First-principles data

- ZrHf2Mo [P4/mmm, tetragonal], on the lattice of ZrTi2Mo: PBEsol D(E) averaged from about 0.2 eV below to about 0.2 eV above EF 1.318 states/eV per atom, average band velocity magnitude at EF 4.246 10⁵ m/s, intraband plasma frequency ωp (isotropic average) 6.894 eV, bare in-plane plasma frequency ωp,ab 7.400 eV, Drude plasma energy ħω_p along the c axis 5.752 eV, orientation-averaged ρλ product 5.332 10⁻¹⁶ Ω m²